We ran r2SCAN on Bi on Si's site in alpha-quartz SiO2 (P3221) (net spin 1 μB at charge 0 and 0 μB at charge -1) (remark: one vibration describes it poorly; such values missed their lab check) and found that its Huang–Rhys factor on the q = 0 potential energy surface, starting from the q = -1 structure is 41, its effective mode energy in charge state 0, one-dimensional 0/-1 configuration coordinate is 25 meV, its Huang–Rhys factor on the q = -1 potential energy surface, starting from the q = 0 structure is 33, its effective mode energy in charge state -1, one-dimensional 0/-1 configuration coordinate is 28 meV and its FWHM at 0 K of the luminescence from hole capture by a centre of charge -1 is 0.49 eV.
When a substitutional P impurity at the O site in indium gallium zinc oxide (InGaZnO<sub>4</sub>) (P2/m, no. 10) (ordered cations, at the O site with nearest neighbours 3 In + 1 Zn (d<sub>avg</sub> = 2.12 Å), spin moment 1 μB in the +4 charge state and 0 μB in the +3 charge state) is calculated with r2SCAN (remark: it has rearranged away from the named sites; one charge is never the lowest (negative U); an unsure charge correction; one vibration describes it poorly; such values missed their lab check), the Huang–Rhys factor on the q = +4 potential energy surface, starting from the q = +3 structure is 48, the effective mode energy in charge state +4, one-dimensional +4/+3 configuration coordinate is 19 meV and the effective mode energy in charge state +3, one-dimensional +4/+3 configuration coordinate is 20 meV.
We ran r2SCAN on a substitutional Zn impurity at the Si site in β-trisilicon tetranitride (net spin moment: 1 μB for charge +1, 2 μB for charge 0) (remark: the spin is unsure; a lower electronic state was found; one vibration describes it poorly; one charge would lose its carrier to a band; from an extrapolated curve; such values missed their lab check) and found that its Huang–Rhys factor on the q = +1 potential energy surface, starting from the q = 0 structure is 68.
When F on O's site next to interstitial H in monoclinic HfO2 (P21/c) (on the O site with 3 Hf neighbours at a mean 2.08 Å, net spin 1 μB at charge +1 and 0 μB at charge 0, in a metastable form at charge +1) is calculated with HISS (remark: one charge is never the lowest (negative U); one vibration describes it poorly; such values missed their lab check), the Huang–Rhys factor on the q = +1 potential energy surface, starting from the q = 0 structure is 52, the effective mode energy in charge state +1, one-dimensional +1/0 configuration coordinate is 33 meV, the Huang–Rhys factor on the q = 0 potential energy surface, starting from the q = +1 structure is 49, the effective mode energy in charge state 0, one-dimensional +1/0 configuration coordinate is 47 meV and the emission bandwidth at 0 K for electron capture by a center of charge +1 is 0.67 eV.
When Fe at an interstitial site neighboring H at an interstitial site in elemental silicon (Si) (total spin moment of 2 μB in the +1 charge state and 3 μB in the 0 charge state, with a metastable structure in the 0 charge state) is calculated with DD-r2SCAN (remark: one vibration describes it poorly; from an extrapolated curve; such values missed their lab check), the Huang–Rhys factor on the q = 0 potential energy surface, starting from the q = +1 structure is 12.
We ran DD-r2SCAN on Ru at an interstitial site in α-aluminum(III) oxide (R-3c, no. 167) (net spin moment: 2 μB for charge 0, 1 μB for charge -1) (remark: the spin is unsure; a lower electronic state was found; one charge is never the lowest (negative U); one vibration describes it poorly; such values missed their lab check) and found that its Huang–Rhys factor on the q = 0 potential energy surface, starting from the q = -1 structure is 86, its effective mode energy in charge state 0, one-dimensional 0/-1 configuration coordinate is 27 meV, its effective mode energy in charge state -1, one-dimensional 0/-1 configuration coordinate is 29 meV and its FWHM at 0 K of the luminescence from hole capture by a centre of charge -1 is 0.56 eV.
When As on Ga's site in wurtzite GaN (P63mc) (net spin 1 μB at charge +1 and 0 μB at charge 0) is calculated with HSE06 (remark: one charge is never the lowest (negative U); one vibration describes it poorly; such values missed their lab check), the Huang–Rhys factor on the q = +1 potential energy surface, starting from the q = 0 structure is 43, the effective mode energy in charge state +1, one-dimensional +1/0 configuration coordinate is 29 meV, the Huang–Rhys factor on the q = 0 potential energy surface, starting from the q = +1 structure is 26, the effective mode energy in charge state 0, one-dimensional +1/0 configuration coordinate is 35 meV and the FWHM at 0 K of the luminescence from hole capture by a centre of charge 0 is 0.47 eV.
When a substitutional C impurity at the O site in beta-gallium sesquioxide (C2/m, no. 12) (O site in a shell of 3 Ga, mean radius 1.87 Å, charge states 0 and -1 with net moments of 0 μB and 1 μB respectively) is calculated with HISS (remark: one vibration describes it poorly; such values missed their lab check), the Huang–Rhys factor on the q = 0 potential energy surface, starting from the q = -1 structure is 23, the effective mode energy in charge state 0, one-dimensional 0/-1 configuration coordinate is 73 meV and the effective mode energy in charge state -1, one-dimensional 0/-1 configuration coordinate is 37 meV.